First-principles data

## FePd3Sb8 in R-3
DFT (r2SCAN) results
3d orbital population per Fe atom (occupied states): 6.7
DOS-weighted average of E − EF over occupied Fe 3d states: -2.62 eV
4d orbital population per Pd atom (occupied states): 9.2
DOS-weighted average of E − EF over occupied Pd 4d states: -3.73 eV
5s orbital population per Sb atom (occupied states): 1.7
DOS-weighted average of E − EF over occupied Sb 5s states: -9.21 eV